amorphous InGaZnO$_4$ with a low mass density of 5.24 g cm⁻³, Zn atom (bonded to 4 O; 3.74 Å from the defect) at interstitial H (charge -1; as a hydroxyl; nearest metals Ga at 2.4 Å, Zn at 2.5 Å, Ga at 3.1 Å, Ga at 3.6 Å and Zn at 3.6 Å) / LAK on r2SCAN geometries (remark: such values missed their lab check; a learned potential made the glass; it may ionize in a larger cell; metals trap two of the electrons, and in HSE06 such forms are almost never as stable as charge +1; includes a lasting rearrangement of the glass) / ⁶⁷Zn quadrupole coupling constant (C_Q) 34.2 MHz